DFT results

[DFT-r2SCAN] Nb2IrAl3 (#194), (10-10) facet, 13.4 Å thick layer: surface energy = 1.92 J m-2